We ran r2SCAN with semicore states on an In atom (bonded to 4 O at 2.00 to 2.15 Å) in a-InZnO (In:Zn = 2:1) (quenched, defect-free, sample ID 7) (remark: such values missed their lab check, which had only other elements; a learned potential made the glass; the sign means little, as η is near 1) and found that its quadrupole coupling constant C_Q of ¹¹⁵In is -270 MHz.

When an In atom (bonded to 6 O; 3.01 Å from the defect) at an O vacancy with one H 3.7 Å away (charge +1; as H on metal; the missing O was bonded to 3 In and 1 Zn; the metals nearest to the vacant site are Zn at 1.6 Å, In at 2.1 Å, In at 2.6 Å, Zn at 3.0 Å and In at 3.0 Å) in non-crystalline In–Ga–Zn oxide with [In]:[Ga]:[Zn] = 5:1:3 is calculated with HSE06 on r2SCAN geometries (remark: such values missed their lab check, which had only other elements; a learned potential made the glass), the quadrupole coupling constant C_Q of ¹¹⁵In is 199 MHz.

We ran HSE06 on r2SCAN geometries on an In atom (bonded to 6 O; 2.66 Å from the defect) at interstitial H (charge -1; as a hydroxyl; nearest metals In at 2.6 Å, In at 2.6 Å, In at 2.7 Å, In at 2.7 Å and In at 3.1 Å) in a-InGaO (In:Ga = 3:1) (remark: such values missed their lab check, which had only other elements; a learned potential made the glass; metals trap two of the electrons, and in HSE06 such forms are almost never as stable as charge +1; includes a lasting rearrangement of the glass) and found that its quadrupole coupling constant C_Q of ¹¹⁵In is 164 MHz.

We ran HSE06 on r2SCAN geometries on an In atom (bonded to 6 O; 3.30 Å from the defect) at an O vacancy with one H 2.9 Å away (charge -1; as H on metal; the missing O was bonded to 2 In, 1 Ga and 1 Zn; the metals nearest to the vacant site are Ga at 1.4 Å, In at 2.0 Å, In at 2.2 Å, Zn at 2.4 Å and Ga at 3.2 Å) in non-crystalline In–Ga–Zn oxide with [In]:[Ga]:[Zn] = 3:1:1 (remark: such values missed their lab check, which had only other elements; a learned potential made the glass; the structure isn't a minimum in HSE06; it may ionize in a larger cell; metals trap two of the electrons, and in HSE06 such forms are almost never as stable as charge +1) and found that its quadrupole coupling constant C_Q of ¹¹⁵In is -196 MHz.